Computed values

crystal	symmetry	functional	number of electrons in occupied 3d states per Ti atom	occupied Ti 3d band center relative to the Fermi level [eV]	number of electrons in occupied 4d states per Ag atom	occupied Ag 4d band center relative to the Fermi level [eV]	number of electrons in occupied 3d states per Zn atom	occupied Zn 3d band center relative to the Fermi level [eV]
Ti2AgZn3	P4/mmm	r²SCAN	3.2	-1.45	9.9	-5.21	9.9	-7.35